Simulation summary

TiSiSb [P4/nmm], (1 0 0) slab, 10.8 Å slab by PBEsol => surface energy 1.63 J/m²
HgCd4S4Se [R3m], (11-20) slab, 6.2 Å slab by PET-OMAD-S (machine-learned potential) => surface energy 0.39 J/m²
tungsten titanium carbide WTi3C4 [I4/mmm], (1 0 0) slab, 4.3 Å slab by HSE12s (remark: doubtful: it includes the strain energy of another functional's geometry) => surface energy 1.94 J/m²
LiEuO2 [Pnma], (100) surface, 5.6 Å film by CHGNet 0.3.0 (machine-learned potential) => surface energy 0.86 J/m²
HC2N3 [Cmc21], (110) surface, 7.7 Å film by optB86b-vdW (remark: doubtful: it includes the strain energy of another functional's geometry) => surface energy 0.62 J/m²
iridium monosilicide (IrSi) [P21/c], (1 0 0) slab, 4.2 Å slab by HSE06 (remark: doubtful: it includes the strain energy of another functional's geometry) => surface energy 1.72 J/m²
niobium palladium silicide Nb2PdSi2 [P4/mbm], (1 0 0) slab, 12.8 Å slab by HSE06 (remark: doubtful: it includes the strain energy of another functional's geometry) => surface energy 2.54 J/m²
ordered Cd0.5Hg0.5S [Pmc21], (0 1 0) slab, 14.3 Å slab by HSE06 => surface energy 0.20 J/m²
SnNaF2Cl [P21/m], (0 1 0) slab, 9.9 Å slab by HSE06 (remark: doubtful: it includes the strain energy of another functional's geometry) => surface energy 0.16 J/m²
Ta-W-Mo compound Ta3W2Mo3 [Immm], (1 0 0) slab, 4.8 Å slab by r2SCAN => surface energy 3.71 J/m²
Ti-Fe-Ir compound Ti2FeIr [Fm-3m], (1 1 0) slab, 6.4 Å slab by r2SCAN (remark: doubtful) => surface energy 2.33 J/m²
Sc-Ag-Al compound Sc5Ag4Al [P4/mmm], (1 1 0) slab, 9.6 Å slab by r2SCAN+D3(BJ) => surface energy 1.56 J/m²
Pt-Au-Ag compound PtAuAg2 [Pmm2], (1 1 0) slab, 4.6 Å slab by HSE06 (remark: doubtful: it includes the strain energy of another functional's geometry) => surface energy 1.00 J/m²
HfZrBi [Pnma], (010) surface, 7.8 Å film by HISS+SOC (remark: doubtful: it includes the strain energy of another functional's geometry) => surface energy 1.63 J/m²
Pt-Au-Cu compound Pt3Au2Cu4 [C2/m], (1 0 0) slab, 16.0 Å slab by PET-MAD-S 1.6 (machine-learned potential) => surface energy 1.69 J/m²
Ba2MgO3 [C2/c], (001) surface, 12.5 Å film by WC (remark: doubtful: it includes the strain energy of another functional's geometry) => surface energy 0.88 J/m²
cesium potassium cadmium phosphide CsKCd2P2 [P-3m1], (11-20) slab, 8.8 Å slab by PET-MAD-S 1.6 (machine-learned potential) => surface energy 0.48 J/m²
lanthanum copper germanide LaCu3Ge2 [P63/mmc], (10-10) slab, 7.1 Å slab by r2SCAN => surface energy 1.37 J/m²
SrCuTaS4 [P21/m], (100) surface, 11.1 Å film by r2SCAN => surface energy 1.18 J/m²
Zr2HfCN2 [I4/mmm], (1 1 0) slab, 11.4 Å slab by LDA (remark: doubtful: it includes the strain energy of another functional's geometry) => surface energy 1.92 J/m²
Ti6CN2 [P42/mnm], (001) surface, 18.2 Å film by mBEEF (remark: doubtful: it includes the strain energy of another functional's geometry) => surface energy 2.67 J/m²
BaAl2S4 [I422], (100) surface, 15.3 Å film by r2SCAN+D4 => surface energy 0.35 J/m²
barium iridium oxide Ba6IrO2 [C2/m], (0 1 0) slab, 6.5 Å slab by r2SCAN => surface energy 0.38 J/m²
titanium nickel phosphide TiNiP [Pnma], (0 0 1) slab, 6.9 Å slab by r2SCAN (remark: doubtful: the cells may be in different spin or electronic states, so their differences needn't come from the stated change) => surface energy 2.25 J/m²